DFT results

According to HSE06, titanium substituting for boron in c-boron nitride (charge 0, spin 1/2, about D2d symmetry, nucleus: N with 3 B at 1.52 to 1.53 Å and 1 Ti at 1.85 Å, 1.85 Å from the atom with the most spin, mean of 4 alike) has a ¹⁴N isotropic hyperfine coupling constant of -3.52 MHz, a nitrogen-14 anisotropic hyperfine parameter (A∥ − a)/2 of 0.53 MHz, a CQ(¹⁴N) of -2.78 MHz, a η_EFG of 0.11, a Voronoi spin population of the atom of 0.015 electrons and a site-projected net spin of s character (PAW sphere) of -0.001 electrons.